First-principles data

At the DFT-LDA level, Pt2W3Cr3 [R32] shows a magnetic moment of 0.22 μB/atom.
At the GGA-PBEsol level, neutral antisite gold on the platinum sublattice (Au_Pt) (site 3 of 3) in AuPt3La4 [Pmm2] (32-atom simulation cell, with respect to the elemental phases) shows an energy of formation of 0.55 eV.
According to HSEsol, In2CdGeN4 [I-42m] has an electron band mass of 0.12 mₑ.
According to r2SCAN+rVV10, GaCu2PdSc4 [R-3m] has a calculated band gap E_g of 0.00 eV.
At the GGA-PBEsol level, substitutional bismuth on the tellurium site (Bi_Te) in CdPb2SeTe2 [P-3m1] (sublattice concentration 1/8) shows a calculated E_LUMO − E_HOMO of 0.000 eV.
At the PET-OMat-S (machine-learned potential) level, a neutral Ag-on-Zr antisite (site 2 of 5) in Zr12AgAl3 [P4/mmm] (32-atom cell, from the pure elements) shows an energy of formation of 0.38 eV.
At the r²SCAN level, a (1 1 0)-oriented surface of Al5CuPtCo [P4mm] (t_film = 6.0 Å) shows a work function φ of 4.66 eV.
At the HISS level, a (1 0 0)-oriented surface of GaSn2CuO4 [C2/m] (t_film = 16.9 Å) shows a calculated smallest valence-to-conduction band gap at the same k-point of 2.863 eV.
According to vdW-DF3-opt1, HfTa2C2 [Immm] has a calculated band gap E_g of 0.00 eV.
According to r²SCAN, a neutral rhodium vacancy defect (Vac_Rh) in PdRh2 [P-3m1] (27 atoms/cell) has a N(E) within ~0.4 eV of E_F of 1.517 states/eV per atom.
At the HSE level, a (10-10)-oriented surface of Ir5Cr [P-62m] (t_film = 16.2 Å) (remark: doubtful: it includes the strain energy of another functional's geometry) shows a surface energy of 3.64 J/m^2.
At the r²SCAN level, InCu2Pd [P4/mmm] shows a N(E) within ~0.4 eV of E_F of 0.354 states/eV per atom.
According to GGA-PBEsol, substitutional niobium on the tin site (Nb_Sn) in SnCdCu2Se3Te [P1] (sublattice concentration 1/5) (remark: doubtful) has a total spin magnetic moment of the cell of 0.500 Bohr magnetons and a maximum spin magnetic moment on a single atom of 0.305 Bohr magnetons.
According to GGA-PBEsol, Hf3C2N [P-3m1] (remark: without LO-TO splitting) has a highest optical phonon frequency at Γ of 658 cm⁻¹.
At the r2SCAN+D3(BJ) level, As4O2Se3S [Cm] shows a heat of formation of -0.45 eV atom⁻¹.
According to HSE, AlGaNiO4 [Imma] (remark: not the ground state) has a calculated widest band gap in the vicinity of the Fermi level of 3.737 eV, a calculated E_LUMO − E_HOMO of 3.737 eV and a maximum spin magnetic moment on a single atom of 1.719 Bohr magnetons.